DFT results

InGaZnO4 in the amorphous phase, Ga atom (bonded to 4 O; to 5 O without the defect; 2.24 Å from the defect) at an O vacancy holding one H (charge -1; as H on metal; the missing O was bonded to 1 In, 2 Ga and 1 Zn; nearest metals Ga at 2.0 Å, Zn at 2.0 Å, Ga at 2.2 Å, In at 2.4 Å and Zn at 3.3 Å) by LAK on r2SCAN geometries (remark: such values missed their lab check; a learned potential made the glass; it may ionize in a larger cell; metals trap two of the electrons, and in HSE06 such forms are almost never as stable as charge +1) -> quadrupole coupling C_Q of ⁷¹Ga 18.7 MHz